Calculated properties

1. TlAlMo2O8 (P-3m1), electrons: r2SCAN + spin-orbit coupling highest power factor over relaxation time (300 K) 21 ×10¹⁰ W/(m K² s), highest power factor over relaxation time (600 K) 25 ×10¹⁰ W/(m K² s), highest power factor over relaxation time (900 K) 23 ×10¹⁰ W/(m K² s)
2. C6H4AgN5 (P-1), electrons: HSE06 + spin-orbit coupling (remark: The electrons are so heavy that they may hop rather than move in bands, which the calculation assumes) highest power factor over relaxation time (300 K) 6.5 ×10¹⁰ W/(m K² s), highest power factor over relaxation time (600 K) 5.9 ×10¹⁰ W/(m K² s), highest power factor over relaxation time (900 K) 5.2 ×10¹⁰ W/(m K² s)
3. K2NiF4-type calcium orthosilicate (No. 139), holes in the valence band: r2SCAN + spin-orbit coupling highest power factor over relaxation time (300 K) 17 ×10¹⁰ W/(m K² s), highest power factor over relaxation time (600 K) 42 ×10¹⁰ W/(m K² s), highest power factor over relaxation time (900 K) 60 ×10¹⁰ W/(m K² s)
4. Mg2Ga2Se5 (P-3m1), holes: r2SCAN + spin-orbit coupling (remark: The undoped crystal's own electrons and holes change the coefficient by 10 μV/K or more up to 10¹⁸ per cm³ at 900 K, and the second set's often at heavier doping and lower temperature too. Those values hang on the gap, and on giving electrons and holes the same relaxation time. r2SCAN usually makes a gap too narrow. HSE06 gives these bands a gap of 1.24 eV) highest power factor over relaxation time (300 K) 5.8 ×10¹⁰ W/(m K² s), highest power factor over relaxation time (600 K) 17 ×10¹⁰ W/(m K² s), highest power factor over relaxation time (900 K) 30 ×10¹⁰ W/(m K² s)